DFT results

Formula	Case	Functional	Remark	log10 uptake rate on W(110) minus log10 uptake rate on SiO<sub>2</sub> at 150 °C	log10 uptake rate on W(110) minus log10 uptake rate on SiO<sub>2</sub> at 250 °C	log10 uptake rate on W(110) minus log10 uptake rate on SiO<sub>2</sub> at 350 °C
bare W(110) versus amorphous SiO2 with 4.1 OH per nm²	initial uptake of HfCl4 after the inhibitor N,N-dimethylaniline (100 Pa; a layer with a one-molecule gap in each cell wherever it stays), precursor at 10 Pa	transition-state theory on rev-vdW-DF2//r2SCAN+rVV10 (no better than guessing on published processes)	this method missed its lab check on sticking probabilities; first steps on ideal surfaces, not a film's selectivity; one patch of a glass that a learned potential made; the slab has a lower form; this approach missed its lab check on selectivity; uptake on W(110) may be too high	0.1	0.4	1.0